DFT results

According to SCAN, monoclinic Al3NPSb [#8] has a DOS within ~0.4 eV of EF of 0.130 states/eV per atom.

At the GGA-PBEsol level, Y(La) in fcc lanthanum metal [#225] (1 in 27) shows a DOS within ~0.4 eV of EF of 1.628 states/eV per atom.

According to vdW-DF-cx, a neutral P vacancy in TaNbAsP [Imm2] (36-atom cell) has a DOS within ~0.4 eV of EF of 0.334 states/eV per atom.

According to GGA-PBEsol, cubic Ba2PrSbO6 [#225] has a DOS within ~0.4 eV of EF of 0.630 states/eV per atom, a spin polarization P close to the Fermi level of 99.44 % and a maximum site-projected spin moment of 1.802 Bohr magnetons.